DFT results

CaPbTi<sub>2</sub>O<sub>6</sub> (P4mm, No. 99), 5 GPa by PBE (remark: doubtful) → electron effective mass 0.69 m_e
IrC (Pnma, No. 62) by r²SCAN → volume 11.5 Å³/atom